{"formula": "amorphous Al0.63La0.37O1.147N0.235", "xc": "r²SCAN", "remark": "a learned potential made the glass", "static dielectric constant": 15.4}
{"formula": "amorphous Si23Se77", "xc": "r²SCAN", "remark": "a learned potential made the glass", "static dielectric constant": 6.43}
{"formula": "amorphous Si15Ga5Se80", "xc": "r2SCAN+D3", "remark": "a learned potential made the glass", "formation energy [eV/atom]": -0.206}
{"formula": "amorphous Hf51Zr25Si12Ta12 oxide", "xc": "r²SCAN", "remark": "a learned potential made the glass", "static dielectric constant": 18.5}
{"formula": "amorphous Hf0.51Al0.49O1.457N0.199", "xc": "r2SCAN with HSE06's shift", "remark": "a learned potential made the glass", "computed optical band gap (Tauc) [eV]": 4.61, "optical constant n at 633 nm": 2.015}
{"formula": "amorphous 25.4Na2O–50.7SiO2–23.9Al2O3 (mol%)", "xc": "r2SCAN with HSE06's shift", "remark": "a learned potential made the glass", "computed optical band gap (Tauc) [eV]": 5.67, "optical constant n at 633 nm": 1.513}
{"formula": "amorphous 92.5SiO2-7.5P2O5 (mol%)", "xc": "r2SCAN with HSE06's shift", "remark": "a learned potential made the glass", "computed optical band gap (Tauc) [eV]": 7.85, "optical constant n at 633 nm": 1.473}
{"formula": "amorphous La90Al10 oxide", "xc": "r2SCAN+rVV10", "remark": "a learned potential made the glass", "density [g/cm³]": 5.970, "modulus of elasticity in tension [GPa]": 79.2, "average coordination number of the cations": 6.04, "mean bond length [angstrom]": 2.406, "formation energy [eV/atom]": -3.62}
{"formula": "amorphous Al0.54Hf0.46O1.237N0.329", "xc": "r²SCAN", "remark": "a learned potential made the glass", "static dielectric constant": 14.9}
{"formula": "amorphous Al0.67B0.33O0.782N0.479", "xc": "r2SCAN with HSE06's shift", "remark": "a learned potential made the glass", "computed optical band gap (Tauc) [eV]": 5.06, "optical constant n at 633 nm": 1.790}
{"formula": "amorphous Al76Zr19Ti5 oxide", "xc": "r2SCAN with HSE06's shift", "remark": "a learned potential made the glass", "computed optical band gap (Tauc) [eV]": 4.39, "optical constant n at 633 nm": 1.832}
{"formula": "amorphous Si71P18Ge11 oxide", "xc": "r2SCAN+rVV10", "remark": "a learned potential made the glass", "density [g/cm³]": 2.423, "modulus of elasticity in tension [GPa]": 57.1, "average coordination number of the cations": 4.04, "mean bond length [angstrom]": 1.623, "formation energy [eV/atom]": -2.69}